Relaxed structures from a DFT study of interstitial O near the interface of orthorhombic Hf0.5Zr0.5O2(100) on amorphous SiO2

They can include metastable forms and reference structures, such as a clean host or a free molecule. Learned potentials proposed many of the starting structures, and made any amorphous part.

A periodic cell (Hf50O349Si74Zr50, charge +1, net moment 1 μB), relaxed in HSE06:
523
Lattice="11.3553 11.343 0 -11.2586 11.343 0 0 0 25.8547" pbc="T T T"
O -1.611 7.981 0.025
O -1.567 19.326 0.024
O -0.094 10.25 0.058
O -0.056 21.6 0.059
O 2.885 6.002 0.175
O -6.352 7.646 0.234
O 4.957 7.65 0.248
O -4.51 12.407 0.187
O 6.797 12.41 0.183
O 2.931 17.338 0.161
O 0.35 6.777 0.33
O -4.036 8.841 0.26
O 7.27 8.844 0.269
O -1.942 13.23 0.288
O 9.363 13.234 0.294
O 0.396 18.123 0.325
O -8.851 10.919 0.375
O 2.464 10.925 0.381
O -6.352 15.48 0.425
O 4.944 15.472 0.42
Zr 2.47 13.179 0.947
Hf 1.143 16.313 0.949
Zr -2.186 4.123 0.964
Hf 1.099 4.971 0.96
Hf -7.748 9.284 1.046
Zr -8.84 13.175 0.961
Zr -2.14 15.466 0.961
Hf 3.564 9.294 1.068
Zr -0.005 8.59 1.207
Zr 0.037 19.936 1.206
Zr 4.652 5.844 1.309
Zr -4.469 10.685 1.284
Zr 6.837 10.692 1.286
Zr 4.699 17.184 1.299
Hf -3.074 7.395 1.407
Hf -0.79 11.944 1.439
Hf 10.513 11.947 1.444
Hf -5.338 14.125 1.377
Hf 5.967 14.126 1.375
Hf -3.027 18.74 1.415
O -2.511 10.746 1.757
O 8.792 10.747 1.762
O -7.013 12.963 1.797
O 4.294 12.955 1.79
O -0.39 3.711 1.856
O -4.714 6.204 1.878
O 1.866 8.458 1.902
O -0.345 15.057 1.851
O -4.67 17.557 1.898
O 1.91 19.805 1.894
O -5.982 10.094 2.411
O 5.332 10.091 2.421
O -3.565 14.673 2.444
O 7.742 14.671 2.446
O 2.07 14.752 2.443
O 0.933 1.094 2.465
O 2.025 3.407 2.46
O 0.986 12.436 2.462
O -2.414 5.613 2.597
O -1.395 7.931 2.569
O -2.37 16.958 2.604
O -1.348 19.276 2.571
O 3.217 5.589 2.676
O -7.149 7.923 2.66
O 4.164 7.921 2.68
O -0.271 10.231 2.695
O 3.261 16.934 2.663
O -0.226 21.576 2.697
O -4.778 12.369 2.758
O 6.528 12.37 2.757
O 0.716 6.152 2.946
O 0.759 17.501 2.946
O -3.815 8.696 2.963
O 7.495 8.689 2.981
O 3.024 10.743 3.036
O -8.288 10.756 3.037
O -5.956 15.391 3.021
O 5.348 15.388 3.013
O -1.509 1.63 3.115
O -1.459 12.974 3.109
Zr 0.263 2.851 3.623
Zr 2.427 7.328 3.625
Zr -6.663 11.854 3.617
Zr 4.646 11.852 3.618
Zr 0.311 14.193 3.615
Zr 2.474 18.674 3.615
Zr -4.244 5.119 3.656
Zr -2.035 9.699 3.722
Zr 9.271 9.699 3.73
Zr -4.195 16.463 3.665
Hf 3.439 4.082 4.031
Hf -0.994 6.303 4.022
Hf -5.653 8.596 3.961
Hf 5.66 8.594 3.978
Hf -10.045 10.886 3.984
Hf 1.265 10.883 3.984
Hf -3.302 13.16 4.026
Hf 8.004 13.16 4.029
Hf 3.483 15.425 4.018
Hf -0.947 17.649 4.024
O -0.947 4.251 4.534
O -5.465 6.542 4.479
O 5.856 6.543 4.519
O 1.266 8.8 4.514
O -3.19 11.11 4.537
O 8.114 11.109 4.545
O -7.727 13.341 4.486
O 3.57 13.337 4.474
O -0.905 15.595 4.529
O 1.316 20.146 4.512
O 0.525 1.287 5.031
O 5.082 10.35 5.044
O -6.227 10.35 5.032
O 0.577 12.626 5.029
O 2.769 5.822 5.136
O -1.719 8.1 5.061
O -3.947 14.909 5.07
O 7.358 14.91 5.068
O 2.815 17.165 5.122
O -1.677 19.443 5.067
O 1.697 3.551 5.249
O -2.822 5.83 5.226
O 1.741 14.896 5.233
O -2.781 17.176 5.247
O -7.345 8.086 5.266
O 3.964 8.085 5.282
O -0.58 10.381 5.269
O -0.531 21.727 5.276
O -5.047 12.646 5.361
O 6.256 12.643 5.354
O 0.202 6.54 5.722
O -4.325 8.83 5.667
O 6.98 8.833 5.692
O -8.813 11.102 5.718
O 2.498 11.092 5.719
O -6.551 15.621 5.73
O 4.744 15.612 5.717
O 0.249 17.886 5.721
O -2.069 13.381 5.753
O 9.236 13.381 5.76
Zr -2.191 4.09 6.3
Zr 4.581 6.353 6.294
Zr 0.084 8.636 6.265
Zr -4.438 10.889 6.287
Zr 6.862 10.897 6.298
Zr -8.936 13.143 6.288
Zr 2.372 13.145 6.279
Zr -2.134 15.429 6.298
Zr 4.635 17.693 6.278
Zr 0.139 19.98 6.267
Hf -3.176 7.432 6.591
Hf -7.642 9.686 6.61
Hf 3.674 9.687 6.623
Hf -0.883 11.98 6.6
Hf 10.427 11.986 6.604
Hf -3.128 18.783 6.609
Hf 1.369 5.14 6.663
Hf -5.39 14.233 6.674
Hf 5.914 14.231 6.668
Hf 1.427 16.486 6.652
O -4.871 6.248 7.113
O 1.947 8.574 7.133
O 1.984 19.931 7.139
O -0.354 3.992 7.181
O -2.623 10.861 7.186
O 8.685 10.864 7.189
O -7.12 13.133 7.226
O 4.191 13.095 7.206
O -0.299 15.343 7.172
O -4.843 17.63 7.208
O 0.831 1.148 7.589
O -1.404 7.964 7.642
O 0.883 12.487 7.588
O -1.359 19.319 7.648
O 3.148 5.671 7.707
O 5.42 10.246 7.685
O -5.891 10.254 7.661
O -3.628 14.801 7.727
O 7.682 14.788 7.723
O 3.205 17.019 7.692
O -2.524 5.7 7.847
O -0.267 10.226 7.811
O -0.214 21.574 7.82
O -7.022 7.997 7.864
O 4.318 7.961 7.888
O 2.049 14.75 7.938
O -2.468 17.044 7.854
O 1.996 3.406 7.96
O -4.735 12.522 7.995
O 6.573 12.514 7.994
O 0.764 6.275 8.347
O -3.776 8.586 8.319
O 0.823 17.633 8.336
O -1.523 1.769 8.434
O 7.536 8.593 8.356
O 3.081 10.83 8.374
O -8.222 10.856 8.37
O -1.473 13.123 8.408
O 5.301 15.322 8.421
O -6.003 15.363 8.447
Zr -4.36 5.235 8.911
Zr 2.496 7.46 8.858
Zr -2.07 9.741 8.878
Zr 9.24 9.771 8.876
Zr 0.243 14.238 8.935
Zr -4.281 16.578 8.923
Zr 2.569 18.789 8.875
Zr 0.179 2.898 8.953
Zr -6.503 11.988 8.969
Zr 4.795 11.99 8.966
Hf -10.075 10.842 9.133
Hf 1.222 10.84 9.129
Hf -1.09 6.431 9.184
Hf -1.019 17.793 9.174
Hf -5.593 8.719 9.289
Hf 5.716 8.717 9.337
Hf -3.306 13.267 9.338
Hf 7.987 13.288 9.349
Hf 3.484 15.399 9.348
Hf 3.426 4.032 9.35
O 1.196 8.782 9.63
O 1.276 20.128 9.646
O -5.593 6.628 9.682
O -0.976 4.368 9.846
O -0.921 15.724 9.818
O 5.886 6.656 10.008
O -2.983 11.285 9.976
O 8.311 11.296 9.993
O -7.668 13.345 10.049
O 3.595 13.327 10.001
O 0.686 1.243 10.089
O 0.701 12.581 10.089
O -1.689 8.168 10.231
O -1.608 19.546 10.233
O 2.737 5.839 10.274
O -6.138 10.479 10.262
O 5.147 10.465 10.294
O 2.788 17.187 10.255
O -2.882 5.984 10.4
O -0.577 10.393 10.351
O -3.934 15.058 10.391
O 7.358 15.063 10.408
O -2.816 17.36 10.398
O -0.523 21.76 10.355
O -7.401 8.22 10.538
O 3.859 8.198 10.455
O 1.631 3.559 10.65
O -5.035 12.794 10.638
O 6.245 12.812 10.625
O 1.66 14.902 10.632
O -4.268 8.972 10.937
O 0.024 6.569 11.022
O 7.055 8.991 10.983
O 4.722 15.673 11.046
O 0.072 17.928 11.016
O -9.054 10.847 11.11
O 2.247 10.869 11.079
O -2.07 13.567 11.113
O -6.538 15.728 11.076
O -2.153 2.221 11.153
Zr 4.357 6.406 11.426
Zr 0.152 8.686 11.439
Zr -2.19 15.612 11.447
Zr 4.512 17.773 11.445
Zr 0.235 20.051 11.441
Zr -2.271 4.291 11.498
Zr -9.081 12.894 11.526
Zr 2.219 12.916 11.504
Zr -4.553 10.956 11.697
Zr 6.751 11.007 11.69
Hf -1.272 11.759 11.654
Hf 10.017 11.761 11.668
Hf -3.056 7.572 11.833
Hf 1.289 16.627 11.85
Hf -2.921 18.981 11.806
Hf 1.202 5.26 11.877
O -4.913 6.404 12.146
Hf -5.379 14.338 12.084
Hf 5.947 14.408 12.104
O 1.87 8.282 12.238
Hf 3.375 9.582 12.247
Hf -7.929 9.542 12.312
O 1.905 19.601 12.286
O -0.453 3.988 12.528
O -0.413 15.364 12.534
O 0.259 1.483 12.59
O -2.842 11.146 12.6
O 8.462 11.106 12.615
O 0.309 12.848 12.577
O 3.063 17.164 12.829
O 2.989 5.829 12.863
O 4.736 7.812 12.898
O -1.398 8.2 12.873
O -0.332 10.345 12.929
O 3.515 12.249 12.931
O -2.654 17.181 12.862
O -1.324 19.534 12.895
O -0.279 21.684 12.936
O -2.524 5.818 12.988
O -7.797 12.253 12.96
O -6.105 10.372 13.106
O 5.221 10.381 13.12
O -5.186 12.595 13.145
O 6.12 12.623 13.124
O -6.68 7.76 13.17
O -3.825 15.109 13.163
O 7.487 15.179 13.225
O 1.87 3.253 13.286
O 1.922 14.611 13.279
Si 0.257 2.854 13.422
Si 0.305 14.218 13.41
O 7.306 8.165 13.479
O -4.002 8.309 13.519
O -6.776 14.696 13.538
O 4.543 14.728 13.548
Si -5.189 7.267 13.56
O 0.78 5.835 13.798
Si -6.467 11.823 13.8
Si 4.843 11.842 13.785
O 0.859 17.21 13.767
Si 5.935 7.564 13.96
Si -0.953 9.292 14.012
Si -3.624 16.522 13.989
O -5.084 17.269 13.981
Si -0.891 20.646 14.034
Si -3.497 5.178 14.144
O 2.764 9.835 14.139
O -8.57 9.861 14.181
Si 2.336 17.472 14.32
Si 3.144 3.474 14.391
Si 2.252 6.098 14.352
Si 3.195 14.844 14.387
O -4.819 6.05 14.605
O 0.342 8.733 14.78
O -0.275 13.99 14.848
O 0.384 20.085 14.823
O -0.305 2.642 14.868
O -2.074 9.603 15.132
O 9.224 9.617 15.133
O 2.884 4.856 15.18
O 2.544 7.432 15.175
Si 1.909 8.932 15.151
O 2.938 16.227 15.167
O 2.598 18.784 15.196
Si 1.956 20.277 15.188
O -6.506 11.999 15.421
O 4.804 12.017 15.402
O -2.895 16.536 15.416
O -2.621 4.999 15.482
O 5.391 8.099 15.465
O -8.418 13.659 15.479
O 2.898 13.683 15.477
O -10.891 11.63 16.002
O 0.399 11.644 15.996
Si -0.266 1.749 16.216
Si -0.239 13.103 16.2
O -1.782 7.355 16.448
O 6.123 7.483 16.378
Si -7.177 13.151 16.378
Si 4.143 13.166 16.367
O -1.774 18.725 16.441
O -6.241 14.484 16.535
O 5.09 14.489 16.522
Si -2.07 8.945 16.631
O -1.788 12.898 16.608
O 9.542 12.886 16.626
Si -2.025 20.318 16.645
Si -1.908 5.772 16.729
O -9.48 9.556 16.699
O 1.817 9.565 16.656
Si -2.009 17.148 16.657
O -0.657 16.282 16.877
O -0.519 5.008 17.056
Si 0.579 10.487 17.142
Si 0.637 21.831 17.163
O 0.518 2.632 17.316
O 0.529 14.009 17.295
O -3.806 14.407 17.295
O 7.525 14.405 17.309
O -3.49 9.157 17.434
O -0.816 9.664 17.383
O -0.756 21.008 17.391
O 7.843 9.226 17.473
Si 6.069 14.923 17.736
Si -5.26 14.913 17.75
O -7.606 12.72 17.883
O 3.727 12.721 17.871
Si -2.612 13.502 17.857
Si 8.719 13.501 17.87
Si -0.287 15.195 18.044
Si -0.249 3.808 18.126
O -2.696 5.574 18.107
O 6.126 16.501 18.118
O -2.713 16.931 18.072
O -5.225 16.483 18.16
O -10.403 11.308 18.523
O 0.91 11.292 18.508
O -1.6 3.094 18.7
O -3.229 12.29 18.708
O 8.085 12.294 18.716
O -1.589 14.451 18.687
Si -4.216 8.92 18.898
Si 7.068 8.94 18.905
Si -4 5.808 18.991
O -5.724 14.071 19.043
O 5.584 14.104 19.037
Si -3.989 17.168 18.998
O -5.827 9.086 19.196
O 5.457 9.094 19.205
O 0.584 15.82 19.22
O 0.633 4.322 19.348
O -4.016 7.378 19.282
O 7.276 7.396 19.283
Si -7.03 13.176 19.348
Si 4.296 13.181 19.338
O 1.257 6.885 19.697
O 1.339 18.293 19.69
O -3.486 9.945 19.912
O 7.782 9.96 19.942
Si 0.318 10.931 19.97
O -1.229 11.276 20.036
O 10.067 11.261 20.045
Si -2.809 11.404 19.988
Si 8.488 11.406 19.999
Si 0.364 22.303 19.99
O 0.526 9.353 20.088
O -6.575 11.866 20.145
O 4.772 11.885 20.148
O 0.595 20.734 20.135
Si 1.158 16.817 20.322
O -3.892 5.053 20.405
Si 1.147 5.421 20.38
O 3.068 8.708 20.4
O -8.213 8.76 20.423
O -7.981 13.992 20.392
O 3.319 13.98 20.368
O -3.828 16.422 20.413
Si 1.534 8.22 20.575
Si -6.606 8.816 20.616
Si 4.671 8.797 20.613
Si 1.613 19.603 20.599
O 2.61 16.388 20.846
O 2.62 5.08 20.911
O 1.023 11.746 21.154
O -10.296 11.803 21.161
O -6.192 15.681 21.228
O 5.072 15.711 21.213
O -3.255 12.195 21.299
O 8.064 12.218 21.304
Si 3.552 3.891 21.432
O -6.116 7.461 21.358
O 5.185 7.453 21.364
Si 3.562 15.234 21.399
O 0.21 16.899 21.639
O 0.188 5.508 21.685
O -6.232 9.949 21.717
O 5.011 9.934 21.718
Si -6.58 11.513 21.728
Si 4.726 11.509 21.726
Si 6.585 15.949 21.681
Si -4.687 15.955 21.694
O 1.07 7.928 22.103
O 1.151 19.282 22.121
O -4.023 14.598 22.24
O 7.223 14.588 22.242
O -8.008 11.765 22.381
O 3.302 11.804 22.369
Si -4.017 13.005 22.432
Si 7.283 12.999 22.441
O -5.516 12.418 22.538
Si -9.579 11.993 22.578
Si 1.726 11.979 22.572
O 5.805 12.367 22.563
O -4.826 5.758 22.821
Si 0.46 6.614 22.844
O -4.766 17.108 22.832
Si 0.506 17.965 22.831
Si -5.843 7.018 22.893
Si 5.468 7.021 22.901
O 3.343 3.66 23.028
O 3.344 15.008 22.996
O 1.377 2.12 23.184
O 1.395 13.446 23.172
O 4.099 6.68 23.674
O -0.896 6.763 23.702
O -10.081 10.912 23.688
O 1.248 10.896 23.69
O 4.138 18.022 23.656
O -0.847 18.111 23.697
O -5.126 8.202 23.758
O 6.18 8.21 23.765
O -3.183 12.754 23.801
O 8.134 12.771 23.802
O 1.623 6.216 23.876
O 1.664 17.537 23.862
Si 2.496 2.843 24.146
Si 2.515 14.185 24.124
Si 2.837 6.941 24.682
Si 2.876 18.272 24.666
O -7.954 13.081 24.984
O 3.338 13.089 24.962
O 2.676 8.467 25.186
O 2.717 19.799 25.171
Si -1.106 6.44 25.289
Si -5.414 8.669 25.258
Si 5.891 8.673 25.267
Si -10.164 11.093 25.274
Si 1.154 11.086 25.274
Si -3.325 13.249 25.302
Si 7.982 13.255 25.304
Si -1.062 17.787 25.285
O 1.869 3.574 25.509
O -0.617 4.796 25.549
O 1.898 14.917 25.491
O -0.577 16.142 25.542
O -6.085 10.093 25.644
O 5.223 10.098 25.655
O -3.812 14.748 25.67
O 7.493 14.752 25.675
O 0.595 1.213 25.802
O -2.653 5.895 25.84
O 0.645 12.55 25.795
O -2.61 17.241 25.845
